Computed values

compound, method, remark, result
AlH2Cl(a) → AlHCl(a) + H(a) on the Ir(111) facet, harmonic transition-state theory on optB88-vdW//rev-vdW-DF2, the same calculation in rev-vdW-DF2 missed its lab check on barriers; a bond is so stretched that an adsorbate may be little more than its pieces, "lg(k_fwd/s⁻¹) at 200 °C 12.0; lg(k_fwd/s⁻¹) at 300 °C 12.2; lg(k_fwd/s⁻¹) at 400 °C 12.4; log₁₀(k_−1/s⁻¹), reverse step, per site with θ = 1 for each reacting adsorbate, T = 300 °C 12.3"
*MoOCl3 + *Al → *MoOCl2 + *AlCl on Mo(110), harmonic transition-state theory on r²SCAN+rVV10//rev-vdW-DF2, the same calculation in rev-vdW-DF2 missed its lab check on barriers; the saddle is mainly another motion than the bond's breaking; further bonds break past the saddle, "log10 of the forward reaction rate per site in s⁻¹ at unit coverages and 200 °C 6.2; log10 of the forward reaction rate per site in s⁻¹ at unit coverages and 300 °C 7.4; log10 of the forward reaction rate per site in s⁻¹ at unit coverages and 400 °C 8.2; log₁₀(k_−1/s⁻¹), reverse step, per site with θ = 1 for each reacting adsorbate, T = 300 °C 7.0"
the reaction CH2NH2* → CHNH2* + H* on Ni-terminated δ-Ni2Si(100) (axes b < a < c), harmonic transition-state theory on RPBE//rev-vdW-DF2, -, "lg(k_fwd/s⁻¹) at 200 °C 4.8; lg(k_fwd/s⁻¹) at 300 °C 6.3; lg(k_fwd/s⁻¹) at 400 °C 7.4; log₁₀(k_−1/s⁻¹), reverse step, per site with θ = 1 for each reacting adsorbate, T = 300 °C 9.1"
Al(CH3)ClI* dissociation into AlClI* and CH3* on the Al-terminated θ-CuAl2(001) surface, harmonic transition-state theory on optB88-vdW//rev-vdW-DF2, the same calculation in rev-vdW-DF2 missed its lab check on barriers, "lg(k_fwd/s⁻¹) at 200 °C 3.6; lg(k_fwd/s⁻¹) at 300 °C 5.1; lg(k_fwd/s⁻¹) at 400 °C 6.1; log₁₀(k_−1/s⁻¹), reverse step, per site with θ = 1 for each reacting adsorbate, T = 300 °C 6.1; log₁₀ of the surface reaction probability per collision from the gas phase at 300 °C 0.0"
splitting of chemisorbed CH3Cl into adsorbed CH3 and a chlorine adatom on Al-terminated Al3Ta(110), harmonic transition-state theory on r²SCAN+rVV10//rev-vdW-DF2, the same calculation in rev-vdW-DF2 missed its lab check on barriers, "lg(k_fwd/s⁻¹) at 200 °C 6.3; lg(k_fwd/s⁻¹) at 300 °C 7.4; lg(k_fwd/s⁻¹) at 400 °C 8.2; log₁₀(k_−1/s⁻¹), reverse step, per site with θ = 1 for each reacting adsorbate, T = 300 °C -8.8; log₁₀ of the surface reaction probability per collision from the gas phase at 300 °C -4.3"
reaction RhCl(CO)2* + AlH2* → Rh(CO)2* + AlH2Cl* on the Al/Rh-terminated RhAl(110) surface, harmonic transition-state theory on optB88-vdW//rev-vdW-DF2, "the same calculation in rev-vdW-DF2 missed its lab check on barriers; the saddle is only one stage's, and another may be higher; DFT didn't follow the whole path; the saddle is mainly another motion than the bond's breaking", "log10 of the forward reaction rate per site in s⁻¹ at unit coverages and 200 °C 10.2; log10 of the forward reaction rate per site in s⁻¹ at unit coverages and 300 °C 10.7; log10 of the forward reaction rate per site in s⁻¹ at unit coverages and 400 °C 11.1; log₁₀(k_−1/s⁻¹), reverse step, per site with θ = 1 for each reacting adsorbate, T = 300 °C -1.4"
H elimination from cyclo[CH2CH2CH2CH2CH2CH2]* to give cyclo[CH2CH2CH2CH2CH2CH]* + H* on the Si-terminated (112) face of tetragonal MoSi2, harmonic transition-state theory on optB88-vdW//rev-vdW-DF2, the same calculation in rev-vdW-DF2 missed its lab check on barriers, "lg(k_fwd/s⁻¹) at 200 °C -2.0; lg(k_fwd/s⁻¹) at 300 °C 0.5; lg(k_fwd/s⁻¹) at 400 °C 2.2; log₁₀(k_−1/s⁻¹), reverse step, per site with θ = 1 for each reacting adsorbate, T = 300 °C -5.8; log₁₀ of the surface reaction probability per collision from the gas phase at 300 °C -10.2"
reaction Zr(CH3NCH2)(N(CH3)2)3* → Zr(N(CH3)2)3* + CH3NCH2* on Si-terminated ZrSi2(021) (axes c < a < b), harmonic transition-state theory on r²SCAN+rVV10//rev-vdW-DF2, the same calculation in rev-vdW-DF2 missed its lab check on barriers, "lg(k_fwd/s⁻¹) at 200 °C -1.4; lg(k_fwd/s⁻¹) at 300 °C 1.3; lg(k_fwd/s⁻¹) at 400 °C 3.1; log₁₀(k_−1/s⁻¹), reverse step, per site with θ = 1 for each reacting adsorbate, T = 300 °C 2.0"